{"formula": "PtSbP", "sg": "P2_13, No. 198", "xc": "HSE06", "calculated energy gap [eV]": 0.72}
{"formula": "BaAg7Al5", "sg": "Imm2", "xc": "r²SCAN", "Al–Al nearest-neighbor distance [angstrom]": 2.68, "shortest Ag–Al bond length [angstrom]": 2.72, "shortest Ba–Ag bond length [angstrom]": 3.23}